Computed values

With r²SCAN+rVV10, we obtain for the removal of one surface atom as SiH(g) on Si(111):H (one H atop each top-layer Si atom) at an added H coverage of 1.7 per nm² (periodic surface cell, 1.15 nm² in area) (remark: not checked against measurements; a rebuilt layer, which a real surface needn't reach; an upper bound) a lowest-energy removal cost among the sites examined, any ligands taken off the surface of 7.04 eV. Calculations on the removal of one surface atom as HfCl4(g) on chlorine-modified amorphous HfO2 in which 5.0 out of 6.7 OH per nm² have been substituted by Cl (periodic surface cell, 1.20 nm² in area) with HSE06//r²SCAN+rVV10 (remark: not checked against measurements; a rebuilt layer, which a real surface needn't reach; an upper bound; one patch of a glass that a learned potential made) yield a lowest-energy removal cost among the sites examined, any ligands taken off the surface of 5.55 eV. With r²SCAN+rVV10, we obtain for the removal of one surface atom as AlCl3(g) on Cl-adsorbed Al(110) (θ = 8.9 Cl/nm², initially adsorbate-free surface) (periodic surface cell, 0.90 nm² in area) (remark: not checked against measurements; a rebuilt layer, which a real surface needn't reach; an upper bound) a lowest-energy removal cost among the sites examined, any ligands taken off the surface of 1.44 eV. With r²SCAN+rVV10, we obtain for the removal of one surface atom as Cu(g) on Cl-adsorbed Cu(111) (θ = 13.7 Cl/nm², initially adsorbate-free surface) (periodic surface cell, 0.66 nm² in area) (remark: not checked against measurements; a rebuilt layer, which a real surface needn't reach; an upper bound) a lowest-energy removal cost among the sites examined, any ligands taken off the surface of 4.97 eV. Calculations on the removal of one surface atom as H2O(g) on hydroxylated α-quartz SiO2(0001) with 9.7 geminal silanols per nm², after adsorption of 2.8 HCl per nm² (periodic surface cell, 1.44 nm² in area) with rev-vdW-DF2//r²SCAN+rVV10 (remark: not checked against measurements; an upper bound) yield a lowest-energy removal cost among the sites examined, any ligands taken off the surface of 0.87 eV.